Simulation summary

formation of Mo(NH3)F4* and F* from Mo(NH3)F5* on the Mo/N-terminated β-Mo2N(001) slab | rev-vdW-DF2 | breaking Mo-F bond distance at the TS: 2.62 angstrom | rigid-slab imaginary frequency at the first-order saddle point, given as a positive number: 167 cm⁻¹ | net adsorbate charge at the transition state from Bader analysis: -1.43 e | ZPE(TS) − ZPE(reactant state): -0.03 eV
the reaction MoF2* + H* → MoF* + HF* on Mo(110) | rev-vdW-DF2 (remark: a lower path, on which other bonds change too, may exist) | breaking Mo-F bond distance at the TS: 3.37 angstrom | F-H bond length in the transition state (forming bond): 0.97 angstrom | rigid-slab imaginary frequency at the first-order saddle point, given as a positive number: 64 cm⁻¹ | net adsorbate charge at the transition state from Bader analysis: -0.52 e | ZPE(TS) − ZPE(reactant state): 0.03 eV